Computed values

crystal & case & functional & remark & result \\
\hline
bare Pt(111) & reaction Hf(NMe2)4 → C8H23HfN4* + H* (by C-H scission; Hf(NMe2)4 = tetrakis(dimethylamido)hafnium) at a full inhibitor layer of butanethiol (bound by BuSH → C4H9S* + ½ H2; 5.4 per nm²), 1.67 nm² cell & r²SCAN+rVV10 & a surface atom is drawn up, over an unknown barrier; an unconfirmed saddle & r‡(C–H) for the reacting atoms 1.99 Å; r‡(H–Pt) for the reacting atoms 1.64 Å; r‡(C–Pt) for the reacting atoms 3.57 Å \\
Al-doped InGaZnO$_4$ (R3m, 11.1% of Zn sites substituted, 1.4×10²¹ cm⁻³) & crystal with Ga and Zn in separate layers, periodic array of neutral dopants, at the undoped r2SCAN lattice, no spin-orbit coupling & LAK on r²SCAN geometries & the same calculation in HSE06 missed its lab check & calculated E$_g$(charged) − E$_g$(neutral) for the undoped host with as many extra electrons in jellium 0.017 eV; optical gap widening in a charged cell of the undoped host with as many extra electrons and a uniform positive background 1.343 eV; electron optical effective mass (undoped host, same electron concentration, jellium background) 0.465 m0; unscreened ħω_p (undoped host, same electron count, jellium background) 2.01 eV \\